Relaxed structures from a DFT study of atomic F adsorbed on Ru(0001) precovered with 3.9 CN per nm²

They can include metastable forms and reference structures, such as a clean host or a free molecule. Learned potentials proposed many of the starting structures, and made any amorphous part.

A slab (C4FN4Ru64), relaxed in rev-vdW-DF2 with the first 32 atoms held:
73
Lattice="10.8425 0 0 -5.4212 9.3898 0 0 0 22.5" pbc="T T F"
Ru 0 1.565 6
Ru 2.711 1.565 6
Ru 5.421 1.565 6
Ru 8.132 1.565 6
Ru -1.355 3.912 6
Ru 1.355 3.912 6
Ru 4.066 3.912 6
Ru 6.777 3.912 6
Ru -2.711 6.26 6
Ru 0 6.26 6
Ru 2.711 6.26 6
Ru 5.421 6.26 6
Ru -4.066 8.607 6
Ru -1.355 8.607 6
Ru 1.355 8.607 6
Ru 4.066 8.607 6
Ru 1.355 0.783 8.138
Ru 4.066 0.783 8.138
Ru 6.777 0.783 8.138
Ru 9.487 0.783 8.138
Ru 0 3.13 8.138
Ru 2.711 3.13 8.138
Ru 5.421 3.13 8.138
Ru 8.132 3.13 8.138
Ru -1.355 5.477 8.138
Ru 1.355 5.477 8.138
Ru 4.066 5.477 8.138
Ru 6.777 5.477 8.138
Ru -2.711 7.825 8.138
Ru 0 7.825 8.138
Ru 2.711 7.825 8.138
Ru 5.421 7.825 8.138
Ru -4.045 8.617 10.247
Ru 0.012 1.556 10.259
Ru 2.713 1.563 10.263
Ru 5.424 1.559 10.262
Ru 8.136 1.554 10.278
Ru -1.342 3.911 10.275
Ru 1.362 3.914 10.29
Ru 4.064 3.904 10.273
Ru 6.772 3.917 10.277
Ru 0.004 6.249 10.261
Ru 2.719 6.242 10.27
Ru -2.707 6.265 10.261
Ru 5.42 6.259 10.274
Ru -1.35 8.607 10.28
Ru 1.36 8.609 10.268
Ru 4.068 8.606 10.29
Ru 6.793 0.805 12.348
Ru 9.477 0.803 12.346
Ru -0.003 3.131 12.345
Ru 2.71 3.142 12.323
Ru 5.428 3.128 12.344
Ru 8.131 3.129 12.31
Ru 4.062 5.444 12.343
Ru -1.363 5.452 12.338
Ru 1.334 5.5 12.329
Ru 6.791 5.464 12.343
Ru 0.037 7.796 12.311
Ru 2.684 7.828 12.311
Ru 1.393 0.757 12.384
Ru 4.03 0.77 12.377
Ru 5.413 7.816 12.357
Ru -2.709 7.858 12.373
C 0.214 1.449 13.815
C 5.213 1.436 13.817
C -2.674 6.503 13.817
C 4.669 6.878 13.954
F 1.211 6.991 13.978
N 6.233 1.998 14.236
N -2.676 5.344 14.243
N -0.798 2.002 14.256
N 4.138 5.994 14.575

A slab (C4FN4Ru64), relaxed in rev-vdW-DF2 with the first 32 atoms held:
73
Lattice="10.8425 0 0 -5.4212 9.3898 0 0 0 22.5" pbc="T T F"
Ru 0 1.565 6
Ru 2.711 1.565 6
Ru 5.421 1.565 6
Ru 8.132 1.565 6
Ru -1.355 3.912 6
Ru 1.355 3.912 6
Ru 4.066 3.912 6
Ru 6.777 3.912 6
Ru -2.711 6.26 6
Ru 0 6.26 6
Ru 2.711 6.26 6
Ru 5.421 6.26 6
Ru -4.066 8.607 6
Ru -1.355 8.607 6
Ru 1.355 8.607 6
Ru 4.066 8.607 6
Ru 1.355 0.783 8.138
Ru 4.066 0.783 8.138
Ru 6.777 0.783 8.138
Ru 9.487 0.783 8.138
Ru 0 3.13 8.138
Ru 2.711 3.13 8.138
Ru 5.421 3.13 8.138
Ru 8.132 3.13 8.138
Ru -1.355 5.477 8.138
Ru 1.355 5.477 8.138
Ru 4.066 5.477 8.138
Ru 6.777 5.477 8.138
Ru -2.711 7.825 8.138
Ru 0 7.825 8.138
Ru 2.711 7.825 8.138
Ru 5.421 7.825 8.138
Ru 0.007 1.556 10.273
Ru 2.712 1.556 10.276
Ru 5.426 1.566 10.257
Ru 8.14 1.571 10.275
Ru -1.349 3.908 10.262
Ru 1.351 3.907 10.253
Ru 4.071 3.913 10.274
Ru 6.778 3.912 10.263
Ru -2.704 6.265 10.258
Ru 0.009 6.265 10.282
Ru 2.709 6.257 10.274
Ru 5.422 6.252 10.277
Ru -4.063 8.608 10.27
Ru -1.351 8.606 10.26
Ru 1.365 8.602 10.268
Ru 4.068 8.61 10.254
Ru 4.08 0.753 12.333
Ru 6.773 0.76 12.342
Ru 8.161 3.121 12.319
Ru 2.723 3.151 12.335
Ru 6.779 5.433 12.345
Ru -1.362 5.455 12.344
Ru 4.091 5.461 12.327
Ru 0.039 7.812 12.316
Ru 2.705 7.795 12.349
Ru 5.41 7.798 12.335
Ru 1.392 0.761 12.363
Ru 9.479 0.818 12.373
Ru -0.038 3.107 12.363
Ru 5.428 3.153 12.367
Ru 1.369 5.488 12.352
Ru -2.708 7.829 12.351
C 5.421 1.804 13.813
C 1.128 3.795 13.806
C -2.72 6.495 13.815
C 4.05 8.841 13.806
N 5.43 0.642 14.236
N 2.141 4.352 14.241
N -2.74 5.329 14.229
N 4.058 7.681 14.232
F 1.55 0.72 14.287

A slab (C4FN4Ru64), relaxed in rev-vdW-DF2 with the first 32 atoms held:
73
Lattice="10.8425 0 0 -5.4212 9.3898 0 0 0 22.5" pbc="T T F"
Ru 0 1.565 6
Ru 2.711 1.565 6
Ru 5.421 1.565 6
Ru 8.132 1.565 6
Ru -1.355 3.912 6
Ru 1.355 3.912 6
Ru 4.066 3.912 6
Ru 6.777 3.912 6
Ru -2.711 6.26 6
Ru 0 6.26 6
Ru 2.711 6.26 6
Ru 5.421 6.26 6
Ru -4.066 8.607 6
Ru -1.355 8.607 6
Ru 1.355 8.607 6
Ru 4.066 8.607 6
Ru 1.355 0.783 8.138
Ru 4.066 0.783 8.138
Ru 6.777 0.783 8.138
Ru 9.487 0.783 8.138
Ru 0 3.13 8.138
Ru 2.711 3.13 8.138
Ru 5.421 3.13 8.138
Ru 8.132 3.13 8.138
Ru -1.355 5.477 8.138
Ru 1.355 5.477 8.138
Ru 4.066 5.477 8.138
Ru 6.777 5.477 8.138
Ru -2.711 7.825 8.138
Ru 0 7.825 8.138
Ru 2.711 7.825 8.138
Ru 5.421 7.825 8.138
Ru -2.709 6.267 10.249
Ru 0.004 1.564 10.269
Ru 2.723 1.555 10.265
Ru 5.425 1.569 10.255
Ru 8.139 1.571 10.277
Ru -1.34 3.908 10.266
Ru 1.363 3.92 10.262
Ru 4.072 3.929 10.28
Ru 6.782 3.916 10.264
Ru 2.703 6.246 10.277
Ru 0.017 6.256 10.27
Ru 5.433 6.257 10.267
Ru -4.056 8.616 10.277
Ru -1.35 8.612 10.277
Ru 1.361 8.609 10.26
Ru 4.074 8.613 10.258
Ru 1.392 0.777 12.329
Ru 6.767 0.773 12.34
Ru -0.02 3.076 12.344
Ru 2.741 3.109 12.33
Ru 8.17 3.115 12.314
Ru -1.386 5.44 12.321
Ru 4.116 5.473 12.326
Ru 0.046 7.787 12.314
Ru 2.741 7.814 12.32
Ru 5.424 7.809 12.338
Ru 4.079 0.755 12.356
Ru 9.489 0.809 12.373
Ru 5.422 3.167 12.37
Ru 6.772 5.444 12.351
Ru -2.712 7.854 12.369
Ru 1.341 5.526 12.509
C 1.408 3.964 13.741
C 5.434 1.839 13.824
C -2.711 6.499 13.807
C 4.079 8.848 13.823
F 0.722 6.89 14.081
N 1.273 2.834 14.235
N -2.686 5.334 14.224
N 4.093 7.683 14.235
N 5.421 0.689 14.267

A slab (C4FN4Ru64), relaxed in rev-vdW-DF2 with the first 32 atoms held:
73
Lattice="10.8425 0 0 -5.4212 9.3898 0 0 0 22.5" pbc="T T F"
Ru 0 1.565 6
Ru 2.711 1.565 6
Ru 5.421 1.565 6
Ru 8.132 1.565 6
Ru -1.355 3.912 6
Ru 1.355 3.912 6
Ru 4.066 3.912 6
Ru 6.777 3.912 6
Ru -2.711 6.26 6
Ru 0 6.26 6
Ru 2.711 6.26 6
Ru 5.421 6.26 6
Ru -4.066 8.607 6
Ru -1.355 8.607 6
Ru 1.355 8.607 6
Ru 4.066 8.607 6
Ru 1.355 0.783 8.138
Ru 4.066 0.783 8.138
Ru 6.777 0.783 8.138
Ru 9.487 0.783 8.138
Ru 0 3.13 8.138
Ru 2.711 3.13 8.138
Ru 5.421 3.13 8.138
Ru 8.132 3.13 8.138
Ru -1.355 5.477 8.138
Ru 1.355 5.477 8.138
Ru 4.066 5.477 8.138
Ru 6.777 5.477 8.138
Ru -2.711 7.825 8.138
Ru 0 7.825 8.138
Ru 2.711 7.825 8.138
Ru 5.421 7.825 8.138
Ru 5.414 1.572 10.245
Ru 0.009 1.567 10.274
Ru 2.708 1.561 10.267
Ru 8.126 1.57 10.27
Ru -1.352 3.906 10.267
Ru 1.356 3.902 10.285
Ru 4.074 3.915 10.26
Ru 6.785 3.903 10.294
Ru -2.7 6.248 10.269
Ru 2.713 6.245 10.274
Ru 0.01 6.262 10.255
Ru 5.425 6.252 10.265
Ru -4.064 8.608 10.258
Ru -1.342 8.62 10.272
Ru 1.357 8.61 10.27
Ru 4.074 8.589 10.268
Ru 9.491 0.728 12.314
Ru 4.099 0.773 12.32
Ru -0.023 3.1 12.339
Ru 2.717 3.084 12.345
Ru 5.428 3.093 12.347
Ru -1.341 5.466 12.336
Ru 1.338 5.456 12.346
Ru 6.81 5.457 12.317
Ru -2.706 7.803 12.332
Ru 2.767 7.811 12.337
Ru 5.444 7.767 12.349
Ru 1.367 0.79 12.369
Ru 6.759 0.774 12.358
Ru 8.187 3.139 12.354
Ru 4.073 5.484 12.37
Ru -0.008 7.856 12.366
C 4.066 4.133 13.811
C -0.003 6.536 13.828
C -4.04 8.832 13.816
C 7.855 0.116 13.861
F -1.399 2.776 14.027
N 4.047 2.968 14.232
N -4.052 7.664 14.227
N 0.01 5.394 14.282
N 3.388 8.896 14.317
